Computed values

When a Hf atom (in ClH7HfN3Si; bonded to 3 N, and to 4 N of the surface) of the adsorbed product of the step Hf-N-H* + SiH2Cl2 → Hf-N-SiH2Cl* + HCl (earlier: HfCl4 binds at N-H and loses Cl as HCl, then NH3 replaces the grafted group's Cl with NH2, releasing HCl (three times)) on (0001)-oriented β-Si$_3$N$_4$ with surface concentrations of 6.0 × 10¹⁴ NH$_2$/cm² and 6.0 × 10¹⁴ NH/cm² (0.67 nm⁻² coverage) is calculated with r²SCAN+rVV10 (remark: the product may have lower forms), the shortest bond length Hf-N is 2.07 Å, the longest bond length Hf-N is 2.29 Å, the shortest bond length Hf-N (to the surface) is 2.14 Å, the longest bond length Hf-N (to the surface) is 2.60 Å and the height above the adsorbate-free surface's top heavy atom is 0.6 Å.